Computed values

| formula | symmetry | case | experiment | theory | remark | result |
|---|---|---|---|---|---|---|
| Nd3LuN3 | Pm-3m | - | - | a learned potential, quasi-harmonic to first order, on a structure that the potential relaxed and DFT didn't | - | MLIP-predicted CLTE at T = 300 K, averaged over the three axes 8.8 10⁻⁶/K; average linear CTE (300–1000 K, MLIP) 9.6 10⁻⁶/K; mean Grüneisen constant at 300 K using a machine-learned force field 1.56; (∂P/∂T)_V at 300 K from a machine-learned interatomic potential 3.27 MPa/K; axial thermal expansivity along a at T = 300 K using a machine-learned force field 8.8 10⁻⁶/K; α_b (300 K, MLIP) 8.8 10⁻⁶/K |
| LiPb3 | Pm-3m | - | - | anisotropic Eliashberg theory in PBEsol, with spin-orbit coupling | - | anisotropic Eliashberg T_c with SOC 5.9 K |
| MgZnO2 | I41/amd | - | - | a calculation of effective masses (r2SCAN on HSE06's structure, without spin-orbit coupling) | - | minimum eigenvalue of the hole effective-mass tensor 0.64 m_0; energy separation between the highest and second-highest valence bands at the VBM k-point 0.02 eV; minimum energy separation to the next conduction band for states near the CBM 3.30 eV; smallest separation ΔE_min to the next band for near-edge hole states 0.00 eV |
| Y2O2(CN2) | P-3m1 | - | - | r2SCAN, of the electrons alone | - | Δn 0.282; optical index n 1.951 |
| TbOBr | P4/nmm | temperature: 300 | - | Boltzmann equation in r2SCAN+rVV10 | - | BTE-calculated mean phonon thermal conductivity κ_ph at 300 K using the r²SCAN functional 7.12 W m⁻¹ K⁻¹; worst-direction phonon thermal conductivity k_ph at 300 K (Boltzmann transport, r2SCAN) 1.11 W m⁻¹ K⁻¹; lattice thermal conductivity anisotropy κ_max/κ_min at 300 K (dispersion-corrected r2SCAN) 9.1; mean phonon Γ/ω (r2SCAN+vdW, 300 K) 1.3 %; relative coherence contribution to the lattice thermal conductivity at 300 K (BTE, r2SCAN) 1 % |
| SrAl2Te4 | I422 | carriers: electrons | - | derived from a calculation of masses (PBEsol's bands fitted to HSE06's, without spin-orbit coupling) | - | limited electron density-of-states effective mass (HSE06) 0.29 m_0 |
| LuCl3 | Fm-3m | - | - | r2SCAN, of the electrons alone, at long wavelengths | - | Δn 0.000; optical index n 2.350 |
| YbPtGe | Pnma | - | - | r²SCAN | - | density 12.77 g/cm3; energy above the lowest-energy combination of other phases 6 meV/atom; atomisation energy per atom 4.96 eV per atom; D(E_F) 0.96 per eV per atom |
| BaCN2 | R-3m | - | BaCN2 (orthorhombic, Pn21a or Pnma): density = 3.11 g/cm³ (single crystal, X-ray density, X-ray diffraction) | r2SCAN+rVV10 | - | density 3.65 g/cm3; energy above the lowest-energy combination of other phases 41 meV/atom; atomisation energy per atom 5.83 eV per atom |
| Sr2CuNS | P4/mmm | - | - | r²SCAN | - | magnetization M 0.0 Bohr magnetons per atom |
| MgPtPb | F-43m | - | - | r2SCAN+rVV10 | - | lowest principal plasma energy 6.83 eV; flat-surface absorptance averaged over the solar spectrum 30 %; second-highest principal plasma energy divided by the highest 1 |
| KNbOBr4 | C2 | - | - | derived from a switching path (energies and Berry phases in r2SCAN+rVV10) | - | E_sw,ideal/(P/ε_0) 3.04 %; polar well depth as a percentage of the barrier height 100 % |
| Mg4Pt5ZnGe5 | Pnma | - | - | r2SCAN, for the best-conducting or the mean polarisation | above a zero of ε1 at 2.22 eV that is too damped to count | energy ħω_pl of the lowest plasma resonance (highest-conductivity or mean polarisation) 19.01 eV |
| RhP | Pnma | - | - | r²SCAN | - | average volume per atom 14 A^3/atom |
| Ba3(BO3)P | P63/mmc | - | - | r²SCAN | - | computed lowest direct bandgap 2.02 eV |
| CsIF2 | R-3m | - | - | r2SCAN+rVV10 | - | density 3.96 g/cm3; energy above the lowest-energy combination of other phases 21 meV/atom; atomisation energy per atom 3.03 eV per atom |